| formula | space group | functional | result |
|---|---|---|---|
| SrNi4Al8 | I4/mmm | r2SCAN meta-GGA | plasma frequency 3.92 eV; rms Fermi velocity 5.43 ×10⁵ m/s; resistivity times mean free path 19.7 ×10⁻¹⁶ Ω m²; lowest plasma frequency 3.37 eV; highest plasma frequency 4.16 eV; resistivity times mean free path along best axis 18.0 ×10⁻¹⁶ Ω m² |
| AgNb2Te4 | Pm | r2SCAN+rVV10 | plasma frequency 1.88 eV; rms Fermi velocity 2.86 ×10⁵ m/s; resistivity times mean free path 42.0 ×10⁻¹⁶ Ω m²; lowest plasma frequency 1.20 eV; highest plasma frequency 2.54 eV; resistivity times mean free path along best axis 24.9 ×10⁻¹⁶ Ω m² |
| Au3La2Pt | Pmm2 | r2SCAN meta-GGA | plasma frequency 4.43 eV; rms Fermi velocity 5.54 ×10⁵ m/s; resistivity times mean free path 14.8 ×10⁻¹⁶ Ω m²; lowest plasma frequency 3.79 eV; highest plasma frequency 4.89 eV; resistivity times mean free path along best axis 12.6 ×10⁻¹⁶ Ω m² |
| BaIrLa | P-3m1 | r2SCAN+rVV10 | plasma frequency 2.96 eV; rms Fermi velocity 4.48 ×10⁵ m/s; resistivity times mean free path 26.0 ×10⁻¹⁶ Ω m²; lowest plasma frequency 2.52 eV; highest plasma frequency 3.16 eV; resistivity times mean free path along best axis 23.3 ×10⁻¹⁶ Ω m² |
| CuIrMg | Imma | r2SCAN meta-GGA | plasma frequency 4.58 eV; rms Fermi velocity 4.92 ×10⁵ m/s; resistivity times mean free path 12.4 ×10⁻¹⁶ Ω m²; lowest plasma frequency 3.63 eV; highest plasma frequency 5.60 eV; resistivity times mean free path along best axis 9.05 ×10⁻¹⁶ Ω m² |
| AsCMn3 | Cmcm | r2SCAN meta-GGA | plasma frequency 2.48 eV; rms Fermi velocity 2.85 ×10⁵ m/s; resistivity times mean free path 24.3 ×10⁻¹⁶ Ω m²; lowest plasma frequency 1.88 eV; highest plasma frequency 2.96 eV; resistivity times mean free path along best axis 18.1 ×10⁻¹⁶ Ω m² |
| B2Ca2CoFe | P-4m2 | r2SCAN+rVV10 | plasma frequency 1.88 eV; rms Fermi velocity 1.99 ×10⁵ m/s; resistivity times mean free path 30.8 ×10⁻¹⁶ Ω m²; lowest plasma frequency 1.47 eV; highest plasma frequency 2.05 eV; resistivity times mean free path along best axis 26.0 ×10⁻¹⁶ Ω m² |
| Ba4ClI2Rh | P2/m | r2SCAN+rVV10 | plasma frequency 2.30 eV; rms Fermi velocity 3.59 ×10⁵ m/s; resistivity times mean free path 34.9 ×10⁻¹⁶ Ω m²; lowest plasma frequency 1.07 eV; highest plasma frequency 3.49 eV; resistivity times mean free path along best axis 15.9 ×10⁻¹⁶ Ω m² |
| La2NiAl7 | I41md | r2SCAN meta-GGA | plasma frequency 3.13 eV; rms Fermi velocity 6.01 ×10⁵ m/s; resistivity times mean free path 33.2 ×10⁻¹⁶ Ω m²; lowest plasma frequency 2.67 eV; highest plasma frequency 3.34 eV; resistivity times mean free path along best axis 30.6 ×10⁻¹⁶ Ω m² |
| CuGa11La | C2/m | r2SCAN meta-GGA | plasma frequency 5.82 eV; rms Fermi velocity 7.82 ×10⁵ m/s; resistivity times mean free path 12.2 ×10⁻¹⁶ Ω m²; lowest plasma frequency 5.20 eV; highest plasma frequency 6.16 eV; resistivity times mean free path along best axis 11.2 ×10⁻¹⁶ Ω m² |
| Cd2F9K3Na | P-3m1 | r2SCAN meta-GGA | plasma frequency 0.79 eV; rms Fermi velocity 1.47 ×10⁵ m/s; resistivity times mean free path 122 ×10⁻¹⁶ Ω m²; lowest plasma frequency 0.49 eV; highest plasma frequency 0.90 eV; resistivity times mean free path along best axis 96.0 ×10⁻¹⁶ Ω m² |
| CoCu2Ni | R3m | r2SCAN meta-GGA | plasma frequency 6.85 eV; rms Fermi velocity 5.93 ×10⁵ m/s; resistivity times mean free path 7.49 ×10⁻¹⁶ Ω m²; lowest plasma frequency 6.00 eV; highest plasma frequency 7.23 eV; resistivity times mean free path along best axis 6.27 ×10⁻¹⁶ Ω m² |
| Ba6I3SbTe2 | C2/m | r2SCAN+rVV10 | plasma frequency 3.04 eV; rms Fermi velocity 6.48 ×10⁵ m/s; resistivity times mean free path 35.3 ×10⁻¹⁶ Ω m²; lowest plasma frequency 2.94 eV; highest plasma frequency 3.10 eV; resistivity times mean free path along best axis 34.4 ×10⁻¹⁶ Ω m² |
| AuGaMg | P-62m | r2SCAN meta-GGA | plasma frequency 5.80 eV; rms Fermi velocity 9.23 ×10⁵ m/s; resistivity times mean free path 14.5 ×10⁻¹⁶ Ω m²; lowest plasma frequency 5.53 eV; highest plasma frequency 6.31 eV; resistivity times mean free path along best axis 12.3 ×10⁻¹⁶ Ω m² |
| Ca3Rh8Sc | R3m | r2SCAN meta-GGA | plasma frequency 4.43 eV; rms Fermi velocity 3.73 ×10⁵ m/s; resistivity times mean free path 10.4 ×10⁻¹⁶ Ω m²; lowest plasma frequency 4.26 eV; highest plasma frequency 4.51 eV; resistivity times mean free path along best axis 10.0 ×10⁻¹⁶ Ω m² |
| InPt2Se3 | P-3m1 | r2SCAN meta-GGA | plasma frequency 2.43 eV; rms Fermi velocity 4.58 ×10⁵ m/s; resistivity times mean free path 42.7 ×10⁻¹⁶ Ω m²; lowest plasma frequency 2.25 eV; highest plasma frequency 2.51 eV; resistivity times mean free path along best axis 40.6 ×10⁻¹⁶ Ω m² |
| Ca2CuGe4Zn3 | P-4m2 | r2SCAN meta-GGA | plasma frequency 4.72 eV; rms Fermi velocity 8.22 ×10⁵ m/s; resistivity times mean free path 19.7 ×10⁻¹⁶ Ω m²; lowest plasma frequency 2.53 eV; highest plasma frequency 5.50 eV; resistivity times mean free path along best axis 14.9 ×10⁻¹⁶ Ω m² |
| Li2Pt3Sb2 | R3m | r2SCAN meta-GGA | plasma frequency 4.75 eV; rms Fermi velocity 5.85 ×10⁵ m/s; resistivity times mean free path 14.3 ×10⁻¹⁶ Ω m²; lowest plasma frequency 4.24 eV; highest plasma frequency 4.99 eV; resistivity times mean free path along best axis 13.6 ×10⁻¹⁶ Ω m² |
| La3RhGa3Ge2 | P-62m | r2SCAN meta-GGA | plasma frequency 2.67 eV; rms Fermi velocity 3.78 ×10⁵ m/s; resistivity times mean free path 27.8 ×10⁻¹⁶ Ω m²; lowest plasma frequency 2.26 eV; highest plasma frequency 3.35 eV; resistivity times mean free path along best axis 15.9 ×10⁻¹⁶ Ω m² |
| AuCHf2Ti | P4/mmm | r2SCAN meta-GGA | plasma frequency 3.00 eV; rms Fermi velocity 3.96 ×10⁵ m/s; resistivity times mean free path 23.0 ×10⁻¹⁶ Ω m²; lowest plasma frequency 2.85 eV; highest plasma frequency 3.29 eV; resistivity times mean free path along best axis 17.4 ×10⁻¹⁶ Ω m² |
| Ge2Ni2Tb | I4/mmm | r2SCAN meta-GGA | plasma frequency 4.91 eV; rms Fermi velocity 4.93 ×10⁵ m/s; resistivity times mean free path 11.2 ×10⁻¹⁶ Ω m²; lowest plasma frequency 4.42 eV; highest plasma frequency 5.76 eV; resistivity times mean free path along best axis 9.15 ×10⁻¹⁶ Ω m² |
| La2Pd2Sc | P4/mbm | r2SCAN meta-GGA | plasma frequency 2.73 eV; rms Fermi velocity 2.49 ×10⁵ m/s; resistivity times mean free path 18.7 ×10⁻¹⁶ Ω m²; lowest plasma frequency 2.44 eV; highest plasma frequency 3.22 eV; resistivity times mean free path along best axis 13.9 ×10⁻¹⁶ Ω m² |
| Al6FeIr5 | Cmmm | r2SCAN meta-GGA | plasma frequency 5.01 eV; rms Fermi velocity 10.6 ×10⁵ m/s; resistivity times mean free path 21.2 ×10⁻¹⁶ Ω m²; lowest plasma frequency 4.94 eV; highest plasma frequency 5.06 eV; resistivity times mean free path along best axis 20.5 ×10⁻¹⁶ Ω m² |
| CaLaPt10 | Pmmm | r2SCAN meta-GGA | plasma frequency 4.82 eV; rms Fermi velocity 4.92 ×10⁵ m/s; resistivity times mean free path 11.2 ×10⁻¹⁶ Ω m²; lowest plasma frequency 4.16 eV; highest plasma frequency 5.82 eV; resistivity times mean free path along best axis 7.65 ×10⁻¹⁶ Ω m² |
| Sc8P3OS3 | R-3m | r2SCAN meta-GGA | plasma frequency 2.75 eV; rms Fermi velocity 3.66 ×10⁵ m/s; resistivity times mean free path 26.5 ×10⁻¹⁶ Ω m²; lowest plasma frequency 2.49 eV; highest plasma frequency 2.87 eV; resistivity times mean free path along best axis 24.4 ×10⁻¹⁶ Ω m² |
| CuHf2Ir | Fm-3m | r2SCAN meta-GGA | plasma frequency 4.44 eV; rms Fermi velocity 4.37 ×10⁵ m/s; resistivity times mean free path 11.7 ×10⁻¹⁶ Ω m² |
| PtSiSn | R-3m | r2SCAN meta-GGA | plasma frequency 7.04 eV; rms Fermi velocity 10.3 ×10⁵ m/s; resistivity times mean free path 10.6 ×10⁻¹⁶ Ω m²; lowest plasma frequency 5.33 eV; highest plasma frequency 7.75 eV; resistivity times mean free path along best axis 8.80 ×10⁻¹⁶ Ω m² |
| Ba2InSe4 | P21/m | r2SCAN+rVV10 | plasma frequency 2.97 eV; rms Fermi velocity 12.1 ×10⁵ m/s; resistivity times mean free path 67.2 ×10⁻¹⁶ Ω m²; lowest plasma frequency 0.11 eV; highest plasma frequency 5.14 eV; resistivity times mean free path along best axis 22.4 ×10⁻¹⁶ Ω m² |
| AuC2SV4 | P-6m2 | r2SCAN meta-GGA | plasma frequency 3.36 eV; rms Fermi velocity 2.61 ×10⁵ m/s; resistivity times mean free path 13.0 ×10⁻¹⁶ Ω m²; lowest plasma frequency 2.66 eV; highest plasma frequency 3.66 eV; resistivity times mean free path along best axis 10.9 ×10⁻¹⁶ Ω m² |
| Hf2Zr3 | C2/c | r2SCAN meta-GGA | plasma frequency 3.46 eV; rms Fermi velocity 3.95 ×10⁵ m/s; resistivity times mean free path 17.6 ×10⁻¹⁶ Ω m²; lowest plasma frequency 3.34 eV; highest plasma frequency 3.66 eV; resistivity times mean free path along best axis 14.9 ×10⁻¹⁶ Ω m² |
| Li8PbSn2 | R-3m | r2SCAN meta-GGA | plasma frequency 4.14 eV; rms Fermi velocity 8.06 ×10⁵ m/s; resistivity times mean free path 23.7 ×10⁻¹⁶ Ω m²; lowest plasma frequency 2.92 eV; highest plasma frequency 4.63 eV; resistivity times mean free path along best axis 19.4 ×10⁻¹⁶ Ω m² |
| Al4BaZn9 | I4/mcm | r2SCAN meta-GGA | plasma frequency 4.51 eV; rms Fermi velocity 7.36 ×10⁵ m/s; resistivity times mean free path 19.2 ×10⁻¹⁶ Ω m²; lowest plasma frequency 4.30 eV; highest plasma frequency 4.62 eV; resistivity times mean free path along best axis 18.3 ×10⁻¹⁶ Ω m² |